- amorphous phase of InGaZnO4 (3 K/ps quench), H atom (neighbours Zn at 1.69 Å (which has 4 O), Ga at 2.10 Å (4 O); nearest O at 2.20 and 2.25 Å) with the most spin in its sphere at interstitial H (charge 0; as H on metal; nearest metals Zn at 1.7 Å, Ga at 2.1 Å, Zn at 2.8 Å, Ga at 3.2 Å and In at 3.4 Å): r²SCAN (remark: a learned potential made the glass; this form is never the stable one in HSE06) site-projected s spin magnetisation (PAW sphere) 0.227 electrons